Computed values

compound & symmetry & system & functional & remark & result \\
\hline
nitrided SiO$_2$ on (001) silicon & - & Si dangling bond (backed by three Si) with added OH (charge 0; 0.1 Å into the Si from the interface; nearest its centre are O at 0.4 Å, H at 1.1 Å and Si at 1.3 Å) in a stack & PBEsol on HSE06 geometries & atoms' shifts narrowly missed their lab check; one small model of the interface & initial-state shift in the 2p binding energy of one silicon atom caused by the defect centered 3.4 Å away 0.15 eV; initial-state shift in the 1s binding energy of one nitrogen atom caused by the defect centered 3.6 Å away 0.00 eV; initial-state shift in the 1s binding energy of one oxygen atom caused by the defect centered 3.6 Å away -0.01 eV; initial-state O 1s core-electron binding energy shift (ΔCEBE) induced by the defect on one atom lying 3.8 Å from its centre, the lower in value of 2 classes at that radius -0.06 eV; initial-state O 1s core-level shift (CLS) in binding energy due to the defect for a single atom at 3.8 Å from its centre (higher in value of 2 inequivalent sites there) 0.07 eV; initial-state ΔBE(Si 2p) due to the defect (avg. of 2 atoms, 4.0 Å from defect center) 0.00 eV \\
pristine Ru(0001) & - & band of the rock of CH2 bonded to C and Zn (one mode per cell) at the reacting site after the step ZnEt2 → ZnEt* + Et*, 1.0 nm² cell & rev-vdW-DF2 & not checked against measurements; the product may have lower forms & integrated IR absorption intensity per cell, polarised along the surface normal 0.0 km/mol \\
wurtzite CdSe (P63mc) with Al on 6.25% of the Cd sites (1.1×10²¹ cm⁻³) & - & periodic array of neutral dopants, at the undoped r2SCAN+rVV10 lattice, no spin-orbit coupling & HSE06 on r2SCAN geometries & this method missed its lab check & computed band-gap change ΔE$_g$ for jellium electron doping of the pure host to the same carrier concentration -0.128 eV; absorption-edge upshift ΔE (undoped host + jellium, same electron concentration n) 1.534 eV; optical mass of the pristine host at the same free-electron density with compensating jellium 0.433 m_0; Drude plasma frequency of the pristine host with the same electron concentration and a uniform compensating background 1.87 eV \\
a-InZnO (In:Zn = 5:1) & - & O atom (bonded to 4 In; 2.73 Å from the defect) at an O vacancy with one H 2.8 Å away (charge -1; as H on metal; the missing O was bonded to 2 In and 1 Zn; the metals nearest to the vacant site are In at 1.8 Å, Zn at 1.9 Å, In at 2.5 Å, Zn at 2.7 Å and In at 3.6 Å) & DFT (r2SCAN) & such values missed their lab check; a learned potential made the glass; it may ionize in a larger cell; metals trap two of the electrons, and in HSE06 such forms are almost never as stable as charge +1 & oxygen-17 quadrupolar coupling C_Q 2.19 MHz; asymmetry parameter η of the electric field gradient tensor 0.41 \\
oxygen interstitial near the heterointerface of an amorphous La$_2$O$_3$ film on amorphous SiO$_2$ & - & 3.2 Å into the amorphous La2O3 from interface 1, bonded to 4 La + 1 O at charge +2, bonded to 4 La at charge -2 & TASK & one site in one model; includes a wider rearrangement of the stack; the defect moves or rebonds away from this site; not converged with the cell's size; its depth differs with its charge; the same calculation in HSE06 missed its lab check & effective electron correlation energy, U_eff, of the defect in charge state 0 0.43 eV; effective electron correlation energy, U_eff, of the defect in charge state -1 -0.95 eV \\
amorphous In-Ga-Zn oxide (In:Ga:Zn = 1:3:2) & - & O atom (bonded to 1 In, 1 Ga and 2 Zn; 3.81 Å from the defect) at an O vacancy (charge 0; the missing O was bonded to 1 Ga and 3 Zn; nearest metals Zn at 1.2 Å, Ga at 1.4 Å, Zn at 3.0 Å, Zn at 3.2 Å and Ga at 3.2 Å) & HSE06 on r2SCAN geometries & such values missed their lab check; a learned potential made the glass; includes a lasting rearrangement of the glass & oxygen-17 quadrupolar coupling C_Q -1.85 MHz \\
WSi$_2$ (tungsten silicide) & I4/mmm & migration of the beryllium interstitial & optB86b-vdW on r2SCAN geometries & not checked against measurements; may not be converged with the cell's size & dissolution energy of Be at the rate-limiting saddle point (reference: bulk beryllium) 5.05 eV \\
gaseous Hf(NMe2)2(OAc) & - & name: (acetato)bis(dimethylamido)hafnium & ωB97M-V//ωB97X-D3(BJ) & not checked against measurements & adiabatic EA 0.31 eV \\